Simulation summary

An O atom (bonded to 2 In, 1 Ga and 1 Zn at 2.01 to 2.26 Å) in amorphous InGaZnO4 (cooled at 3 K/ps) (defect-free, quenched sample 3) was studied in HSE06 on r2SCAN geometries (remark: such values missed their lab check; a learned potential made the glass), where its NQCC C_Q for ¹⁷O equals -2.33 MHz.